Computed values

We ran PBEsol on SbPTe2S4 (space group P1) (on the lattice of AsPTe2S4) and found that its electron effective mass m* is 0.33 m_e.
We ran PBEsol on In2Al3As4Sb (space group Imm2) and found that its electron effective mass m* is 0.05 m_e.
We ran rev-vdW-DF2 on ZrNAt (space group Pmmn) and found that its electron effective mass m* is 0.38 m_e.
We ran r2SCAN on CuCsC<sub>2</sub> (space group P4/mmm) and found that its electron effective mass m* is 0.45 m_e.
When C<sub>18</sub>H<sub>18</sub>Cl<sub>2</sub>N<sub>2</sub>O<sub>2</sub> (space group P-1) (-3% biaxial strain in the (010) plane, other dimensions held) is calculated with r²SCAN+rVV10, the electron effective mass m* is 2.56 m_e.
When HgMgSeTe (space group Pmn21) is calculated with r2SCAN, the electron effective mass m* is 0.11 m_e.
We ran PBEsol on CaSnSeO6 (space group P312) and found that its electron effective mass m* is 0.46 m_e.
When CrCsTeO<sub>6</sub> (space group P312) (at 5 GPa) is calculated with LAK, the electron effective mass m* is 3.19 m_e.
We ran r²SCAN+D3(BJ) on C<sub>2</sub>H<sub>12</sub>Ga<sub>2</sub>N<sub>2</sub> (space group P2<sub>1</sub>/c) (at 2 GPa) (remark: doubtful) and found that its electron effective mass m* is 1.44 m_e.
When HgAgPS<sub>4</sub> (space group I-4) (on the lattice of NaHgPS4) is calculated with r2SCAN, the electron effective mass m* is 0.23 m_e.
When antipolar orthorhombic zirconia (+0.8% biaxial strain in the (001) plane) is calculated with PBEsol, the electron effective mass m* is 1.31 m_e.
We ran r²SCAN+D3(BJ) on 1T-platinum disulfide (+2% biaxial strain in the (10-10) plane) and found that its electron effective mass m* is 0.32 m_e.